Simulation summary

harmonic transition-state theory on rev-vdW-DF2 run on H-transfer step from adsorbed CH3CHCH2 to the Ru(0001) surface, CH3CHCH2* → CH2CHCH2* + H* (remark: this method missed its lab check on barriers) finished: log10(k_1/s⁻¹), forward step, T = 200 °C = 10.1, log10(k_1/s⁻¹), forward step, T = 300 °C = 10.7, log10(k_1/s⁻¹), forward step, T = 400 °C = 11.1, log10 k_b (s⁻¹ per site, unit coverages) at 300 °C = 6.4, log10 of the fraction of gas-phase collisions with the surface that lead to reaction at 300 °C = 0.0
harmonic transition-state theory on RPBE//rev-vdW-DF2 run on the reaction MoO2Cl2* + H* → MoO2Cl* + HCl* on Mo(110) (remark: probably too high; only an estimate, as no saddle converged) finished: log10(k_f/s⁻¹) at 200 °C, per site at unit coverages = -9.6, log10(k_f/s⁻¹) at 300 °C, per site at unit coverages = -5.3, log10(k_f/s⁻¹) at 400 °C, per site at unit coverages = -2.3, log10 k_b (s⁻¹ per site, unit coverages) at 300 °C = 8.7